We ran r2SCAN on Au4Cu3Ni2 [C2/m] and found that its ⟨V_Bader⟩(Ni) is 11.1 Å³, its ⟨V_Bader⟩(Cu) is 11.0 Å³ and its ⟨V_Bader⟩(Au) is 17.6 Å³.
When VSb2 [Fddd] is calculated with r2SCAN, the ⟨V_Bader⟩(V) is 12.1 Å³ and the ⟨V_Bader⟩(Sb) is 25.2 Å³.
We ran r2SCAN on Al3RuNi2 [P4/mmm] and found that its ⟨V_Bader⟩(Ni) is 17.3 Å³, its ⟨V_Bader⟩(Ru) is 22.4 Å³ and its ⟨V_Bader⟩(Al) is 5.6 Å³.
When AlAuLi [P63/mmc] is calculated with r2SCAN, the ⟨V_Bader⟩(Li) is 3.5 Å³, the ⟨V_Bader⟩(Au) is 34.2 Å³ and the ⟨V_Bader⟩(Al) is 9.4 Å³.
We ran r2SCAN+rVV10 on C2H4N4S [P21/c] and found that its ⟨V_Bader⟩(C) is 5.5 Å³, its ⟨V_Bader⟩(H) is 3.1 Å³, its ⟨V_Bader⟩(N) is 16.0 Å³ and its ⟨V_Bader⟩(S) is 20.6 Å³.
We ran r2SCAN on Ga2Ru4FeMn [P4/mmm] and found that its ⟨V_Bader⟩(Mn) is 9.7 Å³, its ⟨V_Bader⟩(Fe) is 10.0 Å³, its ⟨V_Bader⟩(Ru) is 16.0 Å³ and its ⟨V_Bader⟩(Ga) is 11.0 Å³.
We ran r2SCAN on IrRhTaMg [F-43m] and found that its ⟨V_Bader⟩(Mg) is 4.9 Å³, its ⟨V_Bader⟩(Ta) is 13.2 Å³, its ⟨V_Bader⟩(Rh) is 19.6 Å³ and its ⟨V_Bader⟩(Ir) is 23.8 Å³.
We ran r2SCAN on TiFe2Si [P4/mmm] and found that its ⟨V_Bader⟩(Fe) is 12.2 Å³, its ⟨V_Bader⟩(Ti) is 8.4 Å³ and its ⟨V_Bader⟩(Si) is 12.3 Å³.
When Sn2Zn3Rh2 [P63/mmc] is calculated with r2SCAN, the ⟨V_Bader⟩(Rh) is 19.7 Å³, the ⟨V_Bader⟩(Zn) is 13.6 Å³ and the ⟨V_Bader⟩(Sn) is 20.9 Å³.
When V3CrSe6 [P-1] is calculated with r2SCAN, the ⟨V_Bader⟩(Cr) is 10.9 Å³, the ⟨V_Bader⟩(V) is 10.5 Å³ and the ⟨V_Bader⟩(Se) is 27.0 Å³.
When C11H17NO5 [P21] is calculated with r2SCAN+rVV10, the ⟨V_Bader⟩(C) is 7.7 Å³, the ⟨V_Bader⟩(H) is 6.5 Å³, the ⟨V_Bader⟩(O) is 14.3 Å³ and the ⟨V_Bader⟩(N) is 22.3 Å³.
We ran r2SCAN+rVV10 on YBa5Se6 [C2/m] and found that its ⟨V_Bader⟩(Ba) is 28.4 Å³, its ⟨V_Bader⟩(Y) is 16.8 Å³ and its ⟨V_Bader⟩(Se) is 40.2 Å³.
We ran r2SCAN on Ni4MgGd [F-43m] and found that its ⟨V_Bader⟩(Gd) is 16.3 Å³, its ⟨V_Bader⟩(Mg) is 6.0 Å³ and its ⟨V_Bader⟩(Ni) is 15.5 Å³.
We ran r2SCAN on Y2Cu3InGa4 [P-4m2] and found that its ⟨V_Bader⟩(Y) is 16.3 Å³, its ⟨V_Bader⟩(Cu) is 16.9 Å³, its ⟨V_Bader⟩(In) is 21.3 Å³ and its ⟨V_Bader⟩(Ga) is 18.6 Å³.
We ran r2SCAN on NaInSe2 [R-3m] and found that its ⟨V_Bader⟩(Na) is 9.8 Å³, its ⟨V_Bader⟩(In) is 16.7 Å³ and its ⟨V_Bader⟩(Se) is 34.9 Å³.
We ran r2SCAN on PtFe2W [P4/mmm] and found that its ⟨V_Bader⟩(W) is 14.5 Å³, its ⟨V_Bader⟩(Fe) is 10.5 Å³ and its ⟨V_Bader⟩(Pt) is 18.2 Å³.